Simulation summary

Q: What does DFT (PBEsol) give for the neutral Zn self-interstitial (Zn$_\text{i}$) in Cd$_4$ZnTe$_5$ (I-4) (30-atom host supercell)?
A: The largest shift of a host atom is 0.103 Å.

Q: What does DFT (r2SCAN) give for a neutral interstitial C atom (C$_\text{i}$) in Hf$_2$RuAl$_3$ (R-3m) (24-atom host supercell)?
A: The largest shift of a host atom is 0.421 Å.

Q: What does DFT (r2SCAN) give for the neutral O self-interstitial (O$_\text{i}$) in La$_3$InO$_3$ (C2/m) (28-atom host supercell)?
A: The largest shift of a host atom is 2.203 Å.

Q: What does DFT (r2SCAN) give for a neutral interstitial O atom (O$_\text{i}$) in CaMg$_8$Al$_4$ (C2/m) (26-atom host supercell)?
A: The largest shift of a host atom is 0.138 Å.

Task: estimate the DFT (r2SCAN) result for the neutral Y self-interstitial (Y$_\text{i}$) in Y$_2$Cu$_2$Ga (C2/m) (35-atom host supercell).
Answer: largest shift of a host atom 2.382 Å

Q: What does DFT (r2SCAN) give for a neutral Co-on-Sc antisite in Sc3Co2In4 (P-6) (27-atom cell)?
A: The largest shift of a host atom is 0.134 Å.

Task: estimate the DFT (r2SCAN) result for a neutral interstitial O atom (O$_\text{i}$) in Pd$_5$Ag (P4/mmm) (54-atom host supercell).
Answer: largest shift of a host atom 0.228 Å

Task: estimate the DFT (r2SCAN) result for a neutral N interstitial in Ca5Sn2Sb (I4/mcm) (32-atom cell).
Answer: largest shift of a host atom 0.299 Å

Q: What does DFT (r2SCAN) give for a neutral Sc interstitial in MgSc14Hf (P4/mmm) (32-atom cell)?
A: The largest shift of a host atom is 0.982 Å.

Q: What does DFT (r2SCAN) give for a neutral vacancy on the O sublattice (V$_\text{O}$) (site 2 of 5) in Li$_2$UMo$_2$O$_{10}$ (P-1) (30-atom host supercell)?
A: The largest shift of a host atom is 0.356 Å.

Task: estimate the r2SCAN+D3(BJ) result for a neutral interstitial H atom (H$_\text{i}$) in Ca$_2$PbI$_6$ (P-31m) (27-atom host supercell).
Answer: largest shift of a host atom 0.193 Å

Task: estimate the DFT (r2SCAN) result for a neutral Se interstitial in Hg3Zn5S5Se3 (P3m1) (48-atom cell).
Answer: largest shift of a host atom 1.171 Å